DFT results

Within PBEsol, AlB2-type TaB₂ ((112̄0) plane strained biaxially by -1%) is found to have a lattice strain Δd/d0 of the (112̄0) planes of 0.591 %.
hexagonal Li₃P (No. 194) ((112̄0) plane strained biaxially by +1.5%) was studied in PBEsol, where its lattice strain Δd/d0 of the (112̄0) planes equals -0.399 %.